Computed values

[transition-state theory on PBEsol] lone Ir atom adsorbed on Al(111) with both in-plane lattice constants expanded by 1.5% (remark: not checked against measurements; the adatom is metastable, as it's lower once it enters or rearranges the surface; it's partly embedded in the top layer; the prefactor is assumed, and may be tenfold off; only a scale, as the barrier is under 3 kT): rate per path of the adatom exchange mechanism with a surface-layer atom at 25 °C = 4.2e+12 s⁻¹, rate per path of the adatom exchange mechanism with a surface-layer atom at 100 °C = 5.7e+12 s⁻¹, rate per path of the adatom exchange mechanism with a surface-layer atom at 250 °C = 8.7e+12 s⁻¹, rate per path of the adatom exchange mechanism with a surface-layer atom at 400 °C = 1.2e+13 s⁻¹